Relaxed structures from a DFT study of these cases:
- interstitial O in PtAl2 (Fm-3m)
- a neutral Al vacancy in PtAl2 (Fm-3m)
- O trapped at a vacancy of Al in PtAl2 (Fm-3m)
- a neutral Pt vacancy in PtAl2 (Fm-3m)
- O trapped at a vacancy of Pt in PtAl2 (Fm-3m)
- O migration by the interstitial mechanism in PtAl2 (Fm-3m)

They can include metastable forms, forms that only their symmetry keeps from distorting, and reference structures, such as a clean host or a free molecule. Many lattices were held, and may come from another functional. Learned potentials proposed many of the starting structures, and made any amorphous part.

A supercell (64 Al, 1 O and 32 Pt atoms), relaxed in r2SCAN:
97
Lattice="0 -11.8049 0 -11.8049 0 0 0 0 -11.8049" pbc="T T T"
Pt -0.003 -11.793 -11.779
Pt -2.94 -8.856 -11.779
Pt -8.854 -8.845 -11.773
Pt -11.796 -5.902 -11.773
Al -4.435 -1.483 -10.354
Al -10.281 -10.374 -10.254
Al -1.525 -10.378 -10.252
Al -7.363 -10.333 -10.336
Al -4.45 -10.339 -10.345
Al -7.354 -7.354 -10.333
Al -4.439 -7.378 -10.338
Al -10.278 -7.326 -10.254
Al -1.52 -7.329 -10.253
Al -10.305 -4.402 -10.333
Al -7.374 -4.423 -10.346
Al -4.429 -4.418 -10.344
Al -1.48 -4.411 -10.336
Al -10.329 -1.487 -10.338
Al -7.369 -1.478 -10.344
Al -1.486 -1.498 -10.345
Pt -5.91 -8.852 -8.863
Pt 0 -8.853 -8.898
Pt -5.903 -2.952 -8.857
Pt 0.001 -2.958 -8.863
Pt -8.835 -5.883 -8.813
Pt -2.972 -5.879 -8.83
Pt -8.831 -0.02 -8.83
Pt -2.979 -0.027 -8.833
Al -10.344 -10.329 -7.371
Al -7.38 -10.317 -7.359
Al -4.462 -10.342 -7.382
Al -1.466 -10.32 -7.399
Al -10.356 -7.404 -7.396
Al -4.452 -7.368 -7.381
Al -1.476 -7.392 -7.371
Al -7.367 -4.416 -7.359
Al -4.433 -4.413 -7.365
Al -1.464 -4.428 -7.359
Al -10.32 -1.5 -7.382
Al -7.365 -1.482 -7.365
Al -4.441 -1.489 -7.364
Al -1.489 -1.51 -7.382
Al -7.374 -7.392 -7.348
Al -10.344 -4.422 -7.348
Pt -8.884 -8.861 -5.873
Pt -2.979 -8.863 -5.933
Pt -5.893 -5.886 -5.887
Pt -0.008 -5.932 -5.873
Pt -2.963 -2.954 -5.886
Pt -8.838 -2.941 -5.888
Pt -5.906 -0.011 -5.886
Pt -0.01 -0.028 -5.933
Al -10.134 -7.184 -4.593
Al -1.54 -10.392 -4.55
Al -10.552 -10.151 -4.462
Al -1.296 -7.601 -4.462
Al -7.369 -10.302 -4.428
Al -4.446 -10.315 -4.417
Al -7.325 -7.39 -4.412
Al -4.419 -7.412 -4.438
Al -4.388 -4.462 -4.391
Al -10.341 -4.373 -4.412
Al -7.383 -4.431 -4.406
Al -1.449 -4.417 -4.428
Al -10.364 -1.468 -4.438
Al -4.412 -1.46 -4.407
Al -1.462 -1.494 -4.417
Al -7.414 -1.436 -4.391
O -0.287 -9.142 -3.979
Pt -2.907 -11.76 -2.967
Pt -8.981 -11.681 -3.024
Pt -2.827 -6.029 -3.024
Pt -5.899 -2.947 -2.962
Pt -5.901 -8.854 -2.934
Pt -8.867 -5.915 -2.941
Pt -0.001 -2.95 -2.934
Al -7.379 -10.309 -1.487
Al -4.443 -10.321 -1.477
Al -7.352 -7.385 -1.466
Al -4.42 -7.396 -1.485
Al -4.38 -4.467 -1.548
Al -10.337 -4.4 -1.466
Al -7.365 -4.413 -1.484
Al -1.456 -4.427 -1.487
Al -10.348 -1.469 -1.485
Al -4.419 -1.467 -1.502
Al -1.468 -1.491 -1.477
Al -7.419 -1.428 -1.548
Al -10.238 -10.407 -1.388
Al -1.594 -10.448 -1.378
Al -10.212 -7.26 -1.393
Al -1.554 -7.286 -1.387
Pt -11.801 -8.849 -0.137
Pt -5.878 -5.885 -0.026
Pt -2.963 -2.966 -0.03
Pt -8.837 -2.926 -0.025
Pt -5.919 -0.011 -0.03

A supercell (64 Al, 1 O and 32 Pt atoms), relaxed in r2SCAN:
97
Lattice="0 -11.8049 0 -11.8049 0 0 0 0 -11.8049" pbc="T T T"
Pt -2.901 -8.875 -11.801
Pt -3.009 -3.031 -11.794
Pt -8.867 -2.943 -11.798
O -1.007 -0.465 -11.506
Al -1.447 -10.681 -10.587
Al -10.2 -10.293 -10.275
Al -7.349 -10.325 -10.347
Al -4.401 -10.334 -10.337
Al -7.363 -7.387 -10.329
Al -4.426 -7.408 -10.35
Al -10.298 -7.332 -10.293
Al -1.523 -7.339 -10.296
Al -10.35 -4.46 -10.333
Al -4.464 -4.462 -10.293
Al -1.466 -4.469 -10.34
Al -7.387 -4.429 -10.322
Al -7.335 -1.473 -10.338
Al -4.452 -1.474 -10.335
Al -10.204 -1.625 -10.196
Al -1.617 -1.641 -10.235
Pt -0.048 -8.946 -8.952
Pt -5.888 -8.864 -8.859
Pt -0.012 -2.954 -8.871
Pt -8.877 -0.01 -8.882
Pt -8.856 -5.916 -8.826
Pt -2.964 -5.911 -8.827
Pt -5.899 -2.951 -8.835
Pt -2.94 -0.002 -8.848
Al -10.357 -10.335 -7.383
Al -7.381 -10.342 -7.391
Al -4.432 -10.331 -7.372
Al -1.471 -10.346 -7.396
Al -10.393 -7.427 -7.407
Al -7.368 -7.397 -7.38
Al -4.44 -7.388 -7.369
Al -1.448 -7.416 -7.393
Al -10.339 -4.421 -7.37
Al -7.388 -4.419 -7.375
Al -4.432 -4.426 -7.364
Al -1.477 -4.426 -7.37
Al -10.355 -1.482 -7.351
Al -7.4 -1.47 -7.379
Al -4.423 -1.473 -7.372
Al -1.456 -1.47 -7.357
Pt -11.801 -11.797 -5.899
Pt -8.862 -8.853 -5.933
Pt -2.948 -8.855 -5.916
Pt -5.912 -5.902 -5.903
Pt -0.005 -5.902 -5.908
Pt -8.866 -2.95 -5.887
Pt -2.95 -2.948 -5.9
Pt -5.907 -0.003 -5.901
Al -10.339 -10.312 -4.456
Al -1.456 -10.323 -4.473
Al -10.32 -7.365 -4.462
Al -1.47 -7.379 -4.453
Al -7.376 -10.316 -4.442
Al -4.403 -10.35 -4.423
Al -7.376 -7.395 -4.433
Al -4.432 -7.391 -4.442
Al -10.394 -4.374 -4.398
Al -7.374 -4.407 -4.436
Al -4.434 -4.417 -4.445
Al -1.449 -4.393 -4.407
Al -10.355 -1.464 -4.433
Al -7.389 -1.46 -4.42
Al -4.411 -1.456 -4.411
Al -1.471 -1.458 -4.432
Pt -5.881 -8.865 -2.955
Pt -11.789 -8.819 -2.963
Pt -8.848 -5.862 -2.986
Pt -2.968 -5.888 -2.984
Pt -5.896 -2.943 -2.965
Pt -8.862 -11.793 -2.938
Pt -2.902 -0.019 -2.91
Pt -0.053 -2.852 -2.838
Al -1.611 -10.164 -1.689
Al -10.222 -10.261 -1.589
Al -10.195 -1.557 -1.559
Al -7.349 -10.318 -1.464
Al -4.435 -10.34 -1.451
Al -7.361 -7.371 -1.502
Al -4.418 -7.401 -1.459
Al -10.274 -7.303 -1.535
Al -1.512 -7.288 -1.523
Al -4.463 -4.45 -1.505
Al -10.357 -4.43 -1.46
Al -7.378 -4.413 -1.467
Al -7.339 -1.469 -1.465
Al -4.422 -1.486 -1.458
Al -1.485 -4.418 -1.448
Al -1.501 -1.378 -1.27
Pt -5.901 -11.796 0
Pt -11.792 -8.972 -0.033
Pt -8.852 -8.829 -0.011
Pt -11.8 -5.946 -0.005
Pt -5.91 -5.913 -0.001
